Computed values

vacancy-ordered double perovskite HfCs2Br6 by DFT-r2SCAN → electronic permittivity by r2SCAN 3.31
LiSbO3 in Pnna by DFT-r2SCAN → electronic permittivity by r2SCAN 3.55